Simulation summary

YTaN₂ [P6₃/mmc, No. 194]
functional: HSE06
volume: 12 Å³ per atom